{"compound": "amorphous InGaZnO4 cooled from the melt at 3 K/ps", "system": "O atom (bonded to 1 In and 2 Zn at 1.92 to 2.33 Å), defect-free, quenched sample 2", "method": "r2SCAN with semicore states", "remark": "such values missed their lab check; a learned potential made the glass", "oxygen-17 quadrupolar coupling C_Q [MHz]": 1.52}